r2SCAN meta-GGA run on VFeN2 [P-4m2], -1% uniaxial deformation along [100] finished: calculated band-gap energy = 0.00 eV
DFT (PBEsol) run on SnMgGe2N4 [Cm], +2.4% (001) biaxial strain, out-of-plane dimension fixed finished: mean nearest-neighbour distance = 1.925 angstrom, minimum first-shell distance around N = 1.823 angstrom, maximum first-shell N–neighbour separation r_max = 2.072 angstrom